Calculated properties

crystal & space group & method & calculated band gap [eV] \\
\hline
2H-LiTaS2 & P63/mmc & HSE06 & 1.14 \\